formula	case	theory	remark	thermochemical threshold at 0 K [eV]
gas-phase dissociative electron attachment e⁻ + Ta(NtBu)F3 → TaF3 + NtBu⁻	-	r2SCAN-D4//ωB97X-D3(BJ)	not checked against measurements	5.64
gas-phase EI fragmentation pathway GaF₂Br + e⁻ → GaFBr + F⁺ + 2e⁻	-	CCSD(T)//ωB97X-D3(BJ)	not checked against measurements	22.57
the gas-phase dissociative electron attachment e⁻ + SbH2(OiPr) → SbH2 + OiPr⁻	-	ωB97M-V//ωB97X-D3(BJ)	not checked against measurements	1.00
SiCl(NCO)⁺ + Cl + 2e⁻ channel in electron ionization of gaseous SiCl₂(NCO)	-	r2SCAN-D4//ωB97X-D3(BJ)	not checked against measurements	12.25
the gas-phase dissociative electron attachment e⁻ + SnMe2(iPr) → SnMe(iPr) + CH3⁻	-	PBE0-D3(BJ)//ωB97X-D3(BJ)	not checked against measurements	1.83
gas-phase dissociative ionization e⁻ + Ir(iPr-amd)(CO) → Ir(iPr-amd) + CO⁺ + 2 e⁻	iPr-amd: N,N'-diisopropylacetamidinato	ωB97M-V//ωB97X-D3(BJ)	not checked against measurements	17.21
gas-phase dissociative ionization e⁻ + Ni(acac) → Ni⁺ + acac + 2 e⁻	acac: acetylacetonato	PBE0-D3(BJ)//ωB97X-D3(BJ)	not checked against measurements	11.73
gas-phase dissociative ionization e⁻ + Si(iPr)4 → Si(iPr)3 + iPr⁺ + 2 e⁻	-	r2SCAN-D4//ωB97X-D3(BJ)	not checked against measurements	10.50